First-principles data

[r2SCAN] amorphous InGaZnO4, Te substituting for In, mean over sites, Fermi level at the valence band's top, against trigonal Te and tetragonal In (remark: the same calculation in HSE06 failed its lab check; a learned potential made the glass): formation energy (charge +3) = -0.06 eV, formation energy (charge +2) = 0.71 eV, formation energy (charge +1) = 0.83 eV, formation energy (charge 0) = 3.54 eV